Sc6CuP2 (space group P-62m)
functional: DFT (PBEsol)
lowest optical phonon at the zone centre (negative if imaginary): 99.80 cm⁻¹

Cu4ScLuO8 (space group I-4, #82)
functional: HSE06 hybrid DFT
calculated band gap: 0.00 eV

Cd3S2Se (space group P-4m2, #115)
functional: PET-OMat-S (machine-learned potential)
mean lattice thermal conductivity at 300 K: 8.590 W/(m K)
lattice thermal conductivity across the c axis at 300 K: 8.732 W/(m K)
lattice thermal conductivity along the c axis at 300 K: 8.307 W/(m K)
mean lattice thermal conductivity at 300 K with a single isotope of each element: 8.838 W/(m K)

Sn2CdPbSb4 (space group I-4, #82), +0.8% biaxial strain in the (001) plane
functional: HSE06 hybrid DFT
volume: 38.0 Å³ per atom

ZnCuIrSr (space group R3m, #160), -1.5% uniaxial strain along [1-100], other dimensions held
functional: HSE06 hybrid DFT
lowest optical phonon at the zone centre (negative if imaginary): 67.25 cm⁻¹

ordered Ta0.5Nb0.5B2 (space group Pmmm, #47), 1 + 1 superlattice
functional: DFT (PBEsol)
resistivity at 300 K: 9.7 μΩ cm

NbTaHfC3 (space group I4mm, #107)
functional: DFT-LDA
calculated band gap: 0.00 eV

NiLaSiN (space group P4/nmm, #129)
functional: DFT-LDA
volume: 14.6 Å³ per atom